Simulation summary

transition-state theory on HSE06-D3(BJ)//r2SCAN+rVV10 with a ωB97M-V cluster correction predicts that the etch step (*Si)(*SiH)2Si• + NF3(g) → (*Si)(*SiH)2SiF + NF2(g) (the dangling bond taking F from NF3) on Si(110), with one H on each top Si atom (1.25 nm² cell) (remark: r2SCAN+rVV10 missed its lab check on barriers; semilocal DFT tends to lower or remove radicals' barriers) has a log10(r/s⁻¹) for barrier crossing per vacant site from the gas at 1 Torr and 25 °C of -1.1, a log10(r/s⁻¹) for barrier crossing per vacant site from the gas at 1 Torr and 250 °C of 0.8, a log10(r/s⁻¹) for barrier crossing per vacant site from the gas at 1 Torr and 600 °C of 2.0 and a log10 of the forward rate constant (s⁻¹) at 25 °C, starting from the adsorbed reactant of 8.1.
transition-state theory on rev-vdW-DF2//r2SCAN+rVV10 predicts that the reaction Si2H6(g) → SiH3* + SiH3* (dissociative adsorption; SiH3 goes to the Ga atom and SiH3 to the As atom) at the two atoms of one dimer (bare Ga and bare As) on bare GaAs(001)c(4×4)α slab (mid-block dimer, 1.28 nm² periodic cell) (remark: r2SCAN+rVV10 missed its lab check on barriers) has a log10(rate/s⁻¹) per free site from the gas at 1 Torr, 400 °C of -3.5, a log10(rate/s⁻¹) per free site from the gas at 1 Torr, 550 °C of -2.4, a log10(rate/s⁻¹) per free site from the gas at 1 Torr, 700 °C of -1.7, a base-10 logarithm of the rate constant (s⁻¹) at 400 °C, with the adsorbed state as the initial state of 4.5, a base-10 logarithm of the rate constant (s⁻¹) at 550 °C, with the adsorbed state as the initial state of 6.0 and a base-10 logarithm of the rate constant (s⁻¹) at 700 °C, with the adsorbed state as the initial state of 7.0.
transition-state theory on RPBE//r2SCAN+rVV10 predicts that the reaction N-H* + BMe3 → N-BMe2* + CH4 (first ligand exchange) on β-Si3N4(0001) with 6.0 NH2 and 6.0 NH per nm² (1.50 nm² cell) (remark: r2SCAN+rVV10 missed its lab check on barriers) has a log10(r/s⁻¹) per free site from the gas at 1 Torr and 100 °C of -22.0, a log10(r/s⁻¹) per free site from the gas at 1 Torr and 200 °C of -17.5, a log10(r/s⁻¹) per free site from the gas at 1 Torr and 300 °C of -14.6 and a log10(r/s⁻¹) per free site from the gas at 1 Torr and 400 °C of -12.5.
transition-state theory on RPBE//r2SCAN+rVV10 predicts that the reaction O-H* + Si3H8 → O-SiH2(SiH3)* + SiH4 (first ligand exchange) on hydroxylated α-Al2O3(0001), with 15.3 bridging OH per nm² (1.37 nm² cell) (remark: r2SCAN+rVV10 missed its lab check on barriers) has a log10(r/s⁻¹) per free site from the gas at 1 Torr and 100 °C of -31.4, a log10(r/s⁻¹) per free site from the gas at 1 Torr and 200 °C of -24.8, a log10(r/s⁻¹) per free site from the gas at 1 Torr and 300 °C of -20.5 and a log10(r/s⁻¹) per free site from the gas at 1 Torr and 400 °C of -17.4.
transition-state theory on HSE06-D3(BJ)//r2SCAN+rVV10 with a CCSD(T) cluster correction gives the etch step (*O)3Si(OCH3) + HCl(g) → (*O)3SiCl + CH3OH(g) (HCl replacing OCH3) on low-cristobalite SiO₂(101) with 4.9 OCH₃ per square nanometre (simulation cell of 1.63 nm²) (remark: r2SCAN+rVV10 missed its lab check on barriers) a log10(r/s⁻¹) for barrier crossing per vacant site from the gas at 1 Torr and 25 °C of -19.5, a log10(r/s⁻¹) for barrier crossing per vacant site from the gas at 1 Torr and 250 °C of -10.2, a log10(r/s⁻¹) for barrier crossing per vacant site from the gas at 1 Torr and 600 °C of -5.2, a log10 of the forward rate constant (s⁻¹) at 25 °C, starting from the adsorbed reactant of -13.9 and a log10 of the forward rate constant (s⁻¹) at 250 °C, starting from the adsorbed reactant of -2.9.
transition-state theory on rev-vdW-DF2//r2SCAN+rVV10 gives the etch step CF3I(g) → CF3 (on 1 O and 1 Ti) + I (on 1 Ti), with the surface's Ti-O parted (CF3I breaking its C-I bond) on clean (001) surface of anatase TiO₂ (surface area of 1.28 nm² per cell) (remark: not checked against measurements; the surface is metastable, as it has a lower form) a log10(rate/s⁻¹) per free site, from the gas at 1 Torr and 250 °C of -8.7, a log10(rate/s⁻¹) per free site, from the gas at 1 Torr and 600 °C of -4.4, a base-10 logarithm of the forward rate constant in s⁻¹ at 25 °C, with the adsorbed state as the initial state of -16.8, a base-10 logarithm of the forward rate constant in s⁻¹ at 250 °C, with the adsorbed state as the initial state of -4.1 and a base-10 logarithm of the forward rate constant in s⁻¹ at 600 °C, with the adsorbed state as the initial state of 2.6.
transition-state theory on RPBE//r2SCAN+rVV10 gives the reaction O-TiCl3* + H2O → O-TiCl2(OH)* + HCl (co-reactant's ligand exchange; following O-H* + TiCl4 → O-TiCl3* + HCl; the grafted Ti is bonded to one O and one OH of the surface) on amorphous HfO₂ with 6.7 × 10¹⁴ OH groups/cm² (in-plane supercell area of 1.19 nm²) (remark: r2SCAN+rVV10 missed its lab check on barriers; one patch of a glass that a learned potential made) a log10(r/s⁻¹) per free site from the gas at 1 Torr and 100 °C of -1.6, a log10(r/s⁻¹) per free site from the gas at 1 Torr and 200 °C of -0.8, a log10(r/s⁻¹) per free site from the gas at 1 Torr and 300 °C of -0.3, a log10(r/s⁻¹) per free site from the gas at 1 Torr and 400 °C of 0.1 and a log_10 k(100 °C) for barrier crossing by the adsorbed reactant (k in s⁻¹) of 6.9.
transition-state theory on HSE06-D3(BJ)//r2SCAN+rVV10 gives the etch step (*Ge)2Ge(OH)2 + H2O(g) → (*Ge)Ge(OH)3 + *GeH (H2O breaking the Ge-Ge back bond; once the site has reacted with 1 H2O) on germanium (100) surface in the 2×1 reconstruction with one hydrogen atom at each end of every dimer (simulation cell of 1.28 nm²) (remark: r2SCAN+rVV10 missed its lab check on barriers) a log10(r/s⁻¹) for barrier crossing per vacant site from the gas at 1 Torr and 25 °C of -16.8, a log10(r/s⁻¹) for barrier crossing per vacant site from the gas at 1 Torr and 250 °C of -8.4, a log10(r/s⁻¹) for barrier crossing per vacant site from the gas at 1 Torr and 600 °C of -3.8, a log10 of the forward rate constant (s⁻¹) at 25 °C, starting from the adsorbed reactant of -13.2, a log10 of the forward rate constant (s⁻¹) at 250 °C, starting from the adsorbed reactant of -1.9 and a log10 of the forward rate constant (s⁻¹) at 600 °C, starting from the adsorbed reactant of 4.1.
transition-state theory on HSE06-D3(BJ)//r2SCAN+rVV10 with a ωB97M-V cluster correction gives the etch step Cl2(g) → Cl (held as an anion, near the surface but with no covalent bond to it) + Cl (on the site's neighbour Ge and the site's own Si), with the surface's Ge-Si (the named bond) parted (the first reaction of Cl2 near the Si-Ge dimer bond of (*Ge)2(*GeCl)SiCl) on chlorine-passivated Si₀.₅Ge₀.₅(100)-2×1 surface with a single Cl bonded to every dimer atom (near the site: one Ge that starts bonded to Cl at 2.16, Si at 2.40, Si at 2.41 and Si at 2.46 Å, 1.22 nm² cell) (remark: r2SCAN+rVV10 missed its lab check on barriers; another bond may react more easily; one random arrangement of the alloy) a log10(r/s⁻¹) for barrier crossing per vacant site from the gas at 1 Torr and 25 °C of -11.2, a log10(r/s⁻¹) for barrier crossing per vacant site from the gas at 1 Torr and 250 °C of -5.3, a log10(r/s⁻¹) for barrier crossing per vacant site from the gas at 1 Torr and 600 °C of -2.1, a log10 of the forward rate constant (s⁻¹) at 25 °C, starting from the adsorbed reactant of -4.1 and a log10 of the forward rate constant (s⁻¹) at 250 °C, starting from the adsorbed reactant of 2.6.
transition-state theory on HSE06-D3(BJ)//r2SCAN+rVV10 predicts that the etch step CHF3(g) → CHF2 (on 1 O and 1 Ti) + F (on 1 Ti) (CHF3 breaking its C-F bond) on TiO₂ termination of the clean tetragonal SrTiO₃(001) surface (surface area of 1.21 nm² per cell) (remark: not checked against measurements) has a log10(rate/s⁻¹) per free site, from the gas at 1 Torr and 25 °C of -17.1, a log10(rate/s⁻¹) per free site, from the gas at 1 Torr and 250 °C of -9.2, a log10(rate/s⁻¹) per free site, from the gas at 1 Torr and 600 °C of -4.8, a base-10 logarithm of the forward rate constant in s⁻¹ at 25 °C, with the adsorbed state as the initial state of -14.2, a base-10 logarithm of the forward rate constant in s⁻¹ at 250 °C, with the adsorbed state as the initial state of -2.9 and a base-10 logarithm of the forward rate constant in s⁻¹ at 600 °C, with the adsorbed state as the initial state of 3.3.
transition-state theory on RPBE//r2SCAN+rVV10 gives the reaction Si2H6(g) → SiH3* + SiH3* (dissociative adsorption; SiH3 goes to the Ge atom and SiH3 to the Sn atom) at neighbouring atoms of two dimers in one row (bare Ge and bare Sn) on H-terminated Ge(001)-(2×1) except at the reaction site (A = 2.56 nm² per surface cell) (remark: r2SCAN+rVV10 missed its lab check on barriers; a lower path may exist) a log10(rate/s⁻¹) per free site from the gas at 1 Torr, 300 °C of -8.1, a log10(rate/s⁻¹) per free site from the gas at 1 Torr, 400 °C of -6.7 and a log10(rate/s⁻¹) per free site from the gas at 1 Torr, 500 °C of -5.7.